DFT results

| compound | symmetry | case | functional | remark | result |
|---|---|---|---|---|---|
| TiSi₂ | Fddd, No. 70 | Ptᵢ migration, c > b > a | r²SCAN | - | transition-state platinum magnetic moment 0.0 μB; V_rel (saddle point) 25.7 Å3; nearest platinum-silicon distance at the transition state 2.24 Å; nearest platinum-titanium distance at the transition state 2.54 Å |
| surface-hydroxylated (0001) α-Al₂O₃ (areal density of bridging OH = 15.3 nm⁻²) | - | Al atom (in CH4AlO; bonded to O and C, and to 2 O of the surface) of the adsorbed product of the step O-AlMe2* + H2O → O-AlMe(OH)* + CH4 (earlier: AlMe3 monomer binds at O-H and loses Me as CH4), θ = 0.73 nm⁻² | r2SCAN ΔSCF on r2SCAN+rVV10 geometries | its lab check passed, but had no case like this; its calibration, in a metal, may not carry over; the product may have lower forms | Al 2p3/2 binding energy (referenced to the vacuum level of the adsorbate-free surface, calibrated to one measured line) 77.33 eV |
| clean (0001) facet of Ru | - | reaction CHO2* → H* + CO2 at a full inhibitor layer of HCOOH (bound by HCOOH → CHO2* + ½ H2; 7.6 per nm²), simulation cell cross-section 1.57 nm² | optB88-vdW//r2SCAN+rVV10 | r2SCAN+rVV10 missed its lab check on layers' densities and losses; a higher saddle may lie on the way | activation energy 1.10 eV |
| (0001)-oriented β-Si₃N₄ with 6.0 NH₂ and 6.0 NH surface species per nm² | - | band of the N-H stretch of NH bonded to two Si (the lower in wavenumber of 2 such; one mode per cell) at the reacting site after the step N-H* + Hf(OMe)4 → N-Hf(OMe)3* + MeOH, supercell cross-section 1.5 nm² | rev-vdW-DF2 | not checked against measurements; the product may have lower forms | IR intensity per cell from the dynamic dipole normal to the surface 11 km/mol |